First-principles data

HSE06 predicts that GeTiO3 (R-3) has a calculated band gap of 2.08 eV. r²SCAN predicts that a (1 1 0) slab of rock-salt gadolinium monosulfide (5.9 Å thick layer) (remark: not the ground state; doubtful) has a density of states within about 0.2 eV of the Fermi level of 0.649 states/eV per atom and a spin polarisation near the Fermi level of 35.41 %. GGA-PBE predicts that As_S in zinc sulfide (P3m1) (1 out of 18) has a substitution energy of 2.54 eV. LDA gives a two-dimensional structure of Pb₃SnTeSSe₂ (remark: doubtful) an electron affinity of 3.60 eV. GGA-PBE gives a (1 0 0) slab of ordered GaAs₀.₂Sb₀.₈ (I4̄m2) (8.7 Å thick layer) an ionization energy of 4.54 eV. LDA predicts that a (1 1 0) slab of rock-salt yttrium nitride (6.9 Å thick layer) has an ionization energy of 3.16 eV. GGA-PBEsol gives Zr₄CN₃ (Pm3̄m) an energy of formation of -1.74 eV/atom. GGA-PBEsol gives AlNiRuTi (P4mm) an energy of formation of -0.67 eV/atom. RPBE predicts that a (112̄0) slab of PdPtSbSn (P3m1) (8.2 Å thick layer) has a density of states within about 0.2 eV of the Fermi level of 0.574 states/eV per atom. TPSS predicts that V_C (q = 0) (site 1 of 2) in graphite (carbon) (P6₃/mmc) (48 atoms per supercell) (remark: doubtful: the moment doesn't fit the electron count, so bands are partly filled on this k-mesh) has a calculated gap between filled and empty levels of 0.000 eV. HSE06 predicts that zinc-blende aluminum arsenide (F4̄3m) has a calculated widest gap near the Fermi level of 2.118 eV and a calculated gap between filled and empty levels of 2.118 eV. When AlAs (F-43m) is measured, the band gap is 2.2 eV (298 K). GGA-PBE gives a (112̄0) slab of HgCdSSe (P3m1) (6.5 Å thick layer) a mean distance to the nearest neighbour of 2.539 Å, a distance between the film's outermost nuclei of 4.707 Å and a shortest distance between two atoms of 2.474 Å.